Computed values

| compound | case | method | remark | result |
|---|---|---|---|---|
| bare Cu2O(111) | etch step HBr(g) → Br (on 1 Cu) + H (on 1 O) (HBr splitting its H-Br bond, starting over Cu and O), 1.24 nm² cell | r2SCAN+rVV10 | the surface is metastable, as it has a lower form | ZPE correction to ΔE_rxn (product relative to separated reactants) 0.15 eV |
| amorphous HfO2 surface bearing 6.7 OH groups per nm² | reaction C5H13O3Si* + H2 → C5H14O3Si + H* at a full inhibitor layer of trimethoxy(propyl)silane (bound by Si(nPr)(OMe)3 + H* → SiC5H13O2* + CH4O; 2.5 per nm²), in-plane cell area 1.19 nm² | ωB97M-V//r2SCAN+rVV10 | r2SCAN+rVV10 missed its lab check on layers' densities and losses; a higher saddle may lie on the way; an approximate top, which may be no true saddle; an unconfirmed saddle; one patch of a glass that a learned potential made; the reference surface relaxed to a lower form; the saddle may be that of another motion | activation barrier relative to the adsorbed state 1.73 eV; transition-state energy relative to the separated reactants 1.67 eV |
| the gas-phase ion-pair formation e⁻ + nPrOH → CH3CH2CHOH⁺ + H⁻ + e⁻ | parent molecule: 1-propanol | r2SCAN-D4//ωB97X-D3(BJ) | not checked against measurements | thermochemical threshold Eth(0 K) 9.69 eV |
| Si0.5Ge0.5(100)-2×1 surface with one hydrogen atom bonded to each end of every dimer | PCl3 adsorbed, in-plane cell area 1.22 nm², pressure of the gas 10 Pa | transition-state theory on optB88-vdW//r2SCAN+rVV10 | not checked against measurements; one random arrangement of the alloy | log10(equilibrium coverage) of the molecularly adsorbed species at 250 °C, as a fraction of sites and with reactions neglected -8.4 |